## AuCuSn2 (P-3m1, No. 164)
RPBE results
density of states within about 0.2 eV of the Fermi level: 0.319 states/eV per atom
mean Fermi velocity: 11.80 10⁵ m/s